TiTa₅Ge₃ in R3 was studied in r²SCAN, where its a-axis length equals 5.731 Å, its c-axis lattice parameter equals 17.02 Å, its ρ equals 12.04 g/cc, its mean nearest-neighbour distance equals 2.610 Å, its smallest first-neighbour distance of titanium equals 2.594 Å and its longest center-to-vertex distance in the Ti coordination polyhedron equals 2.846 Å.